First-principles data

Calculations on RbAu (rubidium auride) (#221) with r²SCAN shifted to the HSE06 gap+SOC yield a static refractive index n(0) of 2.58, an ion-clamped dielectric constant of 6.66, an index of refraction n for 589 nm light of 3.27, an absorption threshold for vertical transitions at α = 1 μm⁻¹ of 1.51 eV, a theoretical absorption onset relative to the band gap of 1.24 eV and an absorption threshold for vertical transitions at α = 10 μm⁻¹ of 2.04 eV. Calculations on ScNaK₂Cl₆ (#14) with r²SCAN+rVV10 shifted to the HSE06 gap yield a static refractive index n(0) of 1.67, an ion-clamped dielectric constant of 2.80, an index of refraction n for 589 nm light of 1.70, a long-wavelength birefringence of 0.003, an optical birefringence at 589 nm of 0.004 and an Abbe number (ν_d) of 38. Calculations on Sr₄OF₆ (#137) with r²SCAN shifted to the HSE06 gap yield a static refractive index n(0) of 1.51, an ion-clamped dielectric constant of 2.28, an index of refraction n for 589 nm light of 1.52, a long-wavelength birefringence of 0.001, an optical birefringence at 589 nm of 0.003 and an Abbe number (ν_d) of 66. Calculations on ScPmK₂Se₄ (#10) with r²SCAN+rVV10 shifted to the HSE06 gap yield a static refractive index n(0) of 2.36, an ion-clamped dielectric constant of 5.57, an index of refraction n for 589 nm light of 2.56, a long-wavelength birefringence of 0.168, an optical birefringence at 589 nm of 0.255 and an absorption threshold for vertical transitions at α = 1 μm⁻¹ of 3.09 eV. With r²SCAN shifted to the HSE06 gap, we obtain for CaCm₂H₈ (#71) a static refractive index n(0) of 2.76, an ion-clamped dielectric constant of 7.63, an index of refraction n for 589 nm light of 3.10, a long-wavelength birefringence of 0.337, an optical birefringence at 589 nm of 0.378 and an absorption threshold for vertical transitions at α = 1 μm⁻¹ of 1.72 eV. With r²SCAN+rVV10 shifted to the HSE06 gap, we obtain for YLiKCl₅ (#15) a static refractive index n(0) of 1.64, an ion-clamped dielectric constant of 2.70, an index of refraction n for 589 nm light of 1.66, a long-wavelength birefringence of 0.019, an optical birefringence at 589 nm of 0.020 and an Abbe number (ν_d) of 43. With r²SCAN shifted to the HSE06 gap, we obtain for Sc₃BS₆ (#36) a static refractive index n(0) of 2.67, an ion-clamped dielectric constant of 7.15, an index of refraction n for 589 nm light of 2.90, a long-wavelength birefringence of 0.075, an optical birefringence at 589 nm of 0.107 and an absorption threshold for vertical transitions at α = 1 μm⁻¹ of 2.64 eV. With r²SCAN shifted to the HSE06 gap, we obtain for HgCa₂Rb₃F₉ (#164) a static refractive index n(0) of 1.48, an ion-clamped dielectric constant of 2.18, an index of refraction n for 589 nm light of 1.48, a long-wavelength birefringence of 0.000, an optical birefringence at 589 nm of 0.000 and an Abbe number (ν_d) of 76. With r²SCAN+rVV10 shifted to the HSE06 gap, we obtain for SnCdCs₂Te₄ (#121) a static refractive index n(0) of 2.52, an ion-clamped dielectric constant of 6.36, an index of refraction n for 589 nm light of 2.89, a long-wavelength birefringence of 0.259, an optical birefringence at 589 nm of 0.337 and an absorption threshold for vertical transitions at α = 1 μm⁻¹ of 2.33 eV. With r²SCAN+rVV10 shifted to the HSE06 gap, we obtain for KCmSe₂ (#166) a static refractive index n(0) of 2.35, an ion-clamped dielectric constant of 5.53, an index of refraction n for 589 nm light of 2.53, a long-wavelength birefringence of 0.166, an optical birefringence at 589 nm of 0.240 and an Abbe number (ν_d) of 9.0. With r²SCAN shifted to the HSE06 gap+SOC, we obtain for IrK₂CsH₆ (#225) a static refractive index n(0) of 1.84, an ion-clamped dielectric constant of 3.39, an index of refraction n for 589 nm light of 1.89, an Abbe number (ν_d) of 25, an absorption threshold for vertical transitions at α = 1 μm⁻¹ of 4.52 eV and a theoretical absorption onset relative to the band gap of 0.15 eV. Calculations on TbPr₂Rb₃S₆ (#12) with r²SCAN+rVV10 shifted to the HSE06 gap yield a static refractive index n(0) of 2.16, an ion-clamped dielectric constant of 4.65, an index of refraction n for 589 nm light of 2.26, a long-wavelength birefringence of 0.104, an optical birefringence at 589 nm of 0.132 and an Abbe number (ν_d) of 14.